Q: What does r²SCAN give for an In atom (bonded to 5 O at 2.06 to 2.31 Å) in amorphous oxide with a metal composition of In:Ga:Zn = 10:1:1 (non-defective cell, melt-quench realization 7) (remark: such values missed their lab check, which had only other elements; a learned potential made the glass; the sign means little, as η is near 1)?
A: The ¹¹⁵In quadrupolar coupling constant C_Q is 133 MHz and the quadrupole asymmetry parameter η is 0.94.

Q: What does LAK on r2SCAN geometries give for an In atom (bonded to 5 O; to 6 O without the defect; 2.41 Å from the defect) at an O vacancy with one H 4.3 Å away (charge +1; as H on metal; the missing O was bonded to 2 In and 1 Ga; the metals nearest to the vacant site are Ga at 1.9 Å, In at 2.4 Å, In at 2.9 Å, Zn at 3.3 Å and Zn at 4.0 Å) in low-density non-crystalline InGaZnO₄ (mass density 4.75 g/cm³) (remark: such values missed their lab check, which had only other elements; a learned potential made the glass)?
A: The ¹¹⁵In quadrupolar coupling constant C_Q is 207 MHz.

Q: What does LAK on r2SCAN geometries give for an In atom (bonded to 4 O; 3.90 Å from the defect) at an O vacancy (charge +2; the missing O was bonded to 4 In; nearest metals In at 2.2 Å, In at 2.6 Å, In at 2.7 Å, In at 2.8 Å and In at 3.6 Å) in a-In₂O₃ (remark: such values missed their lab check, which had only other elements; a learned potential made the glass; includes a lasting rearrangement of the glass)?
A: The ¹¹⁵In quadrupolar coupling constant C_Q is 276 MHz.

Q: What does r²SCAN give for an In atom (bonded to 5 O and 1 H; to 6 O without the defect; 2.17 Å from the defect) at an O vacancy holding two H (charge 0; as two H on metals; the missing O was bonded to 1 In, 1 Ga and 2 Zn; nearest metals Zn at 1.9 Å, Zn at 2.0 Å, In at 2.2 Å, Ga at 2.3 Å and Ga at 3.6 Å) in amorphous In-Ga-Zn oxide (In:Ga:Zn = 1:4:1) (remark: such values missed their lab check, which had only other elements; a learned potential made the glass; includes a lasting rearrangement of the glass)?
A: The ¹¹⁵In quadrupolar coupling constant C_Q is 337 MHz and the quadrupole asymmetry parameter η is 0.31.

Task: estimate the r²SCAN result for an In atom (bonded to 5 O; 2.29 Å from the defect) at an O vacancy (charge +2; the missing O was bonded to 3 In; nearest metals In at 2.3 Å, In at 2.6 Å, Ga at 2.9 Å, In at 3.3 Å and Ga at 3.4 Å) in amorphous In-Ga mixed oxide with a molar In-to-Ga ratio of 2:1 (remark: such values missed their lab check, which had only other elements; a learned potential made the glass).
Answer: ¹¹⁵In quadrupolar coupling constant C_Q 244 MHz and quadrupole asymmetry parameter η 0.57

Q: What does HSE06 on r2SCAN geometries give for an In atom (neighbours O at 2.12, 2.13, 2.15 and 2.18 Å; H at 1.79 Å; nearest metal Zn at 3.09 Å; 1.79 Å from the defect) at an O vacancy holding one H (charge +1; as H on metal; the missing O was bonded to 2 In and 1 Zn; nearest metals Zn at 1.8 Å, In at 2.1 Å, In at 2.6 Å, In at 3.7 Å and Zn at 3.8 Å) in amorphous In-Zn mixed oxide with a molar In-to-Zn ratio of 2:1 (remark: such values missed their lab check, which had only other elements; a learned potential made the glass; includes a lasting rearrangement of the glass)?
A: The ¹¹⁵In quadrupolar coupling constant C_Q is 226 MHz and the quadrupole asymmetry parameter η is 0.85.

Task: estimate the r²SCAN result for an In atom (bonded to 6 O; 3.11 Å from the defect) at an O vacancy (charge +2; the missing O was bonded to 2 In and 1 Ga; nearest metals Ga at 2.3 Å, In at 2.5 Å, In at 2.6 Å, Zn at 2.9 Å and In at 3.1 Å) in amorphous oxide with a metal composition of In:Ga:Zn = 3:2:1 (remark: such values missed their lab check, which had only other elements; a learned potential made the glass).
Answer: ¹¹⁵In quadrupolar coupling constant C_Q -357 MHz and quadrupole asymmetry parameter η 0.53

Task: estimate the r²SCAN result for an In atom (bonded to 5 O at 2.07 to 2.21 Å) in amorphous oxide with a metal composition of In:Ga:Zn = 5:1:6 (non-defective cell, melt-quench realization 5) (remark: such values missed their lab check, which had only other elements; a learned potential made the glass).
Answer: ¹¹⁵In quadrupolar coupling constant C_Q -208 MHz and quadrupole asymmetry parameter η 0.58

Q: What does HSE06 on r2SCAN geometries give for an In atom (bonded to 5 O; 2.50 Å from the defect) at an O vacancy holding two H (charge 0; as two H on metals; the missing O was bonded to 3 In; nearest metals In at 1.8 Å, In at 2.3 Å, In at 2.4 Å, In at 3.1 Å and In at 3.3 Å) in amorphous In-Zn mixed oxide with a molar In-to-Zn ratio of 5:1 (remark: such values missed their lab check, which had only other elements; a learned potential made the glass)?
A: The ¹¹⁵In quadrupolar coupling constant C_Q is -177 MHz.

Task: estimate the r²SCAN result for an In atom (bonded to 5 O at 2.06 to 2.16 Å) (the higher in coupling of 2 such) in amorphous In-Ga oxide (In:Ga = 3:1) (defect-free, quenched sample 7) (remark: such values missed their lab check, which had only other elements; a learned potential made the glass).
Answer: ¹¹⁵In quadrupolar coupling constant C_Q 287 MHz and quadrupole asymmetry parameter η 0.60

Task: estimate the r²SCAN result for an In atom (neighbours O at 2.09, 2.12, 2.17 and 2.19 Å; H at 1.80 Å; nearest metal In at 3.29 Å; 1.8 Å from the defect) at an O vacancy holding one H (charge -1; as H on metal; the missing O was bonded to 3 In and 1 Zn; nearest metals In at 2.0 Å, Zn at 2.4 Å, In at 2.4 Å, In at 2.5 Å and Zn at 2.9 Å) in amorphous oxide with a metal composition of In:Ga:Zn = 2:1:3 (remark: such values missed their lab check, which had only other elements; a learned potential made the glass; metals trap two of the electrons, and in HSE06 such forms are almost never as stable as charge +1; includes a lasting rearrangement of the glass).
Answer: ¹¹⁵In quadrupolar coupling constant C_Q -324 MHz and quadrupole asymmetry parameter η 0.63

Q: What does HSE06 on r2SCAN geometries give for an In atom (bonded to 6 O; 4.00 Å from the defect) at an O vacancy holding one H (charge +1; as H on metal; the missing O was bonded to 3 In and 1 Zn; nearest metals In at 1.8 Å, Zn at 2.0 Å, In at 2.2 Å, Ga at 3.5 Å and Zn at 3.7 Å) in amorphous oxide with a metal composition of In:Ga:Zn = 2:1:2 (remark: such values missed their lab check, which had only other elements; a learned potential made the glass; includes a lasting rearrangement of the glass)?
A: The ¹¹⁵In quadrupolar coupling constant C_Q is -231 MHz.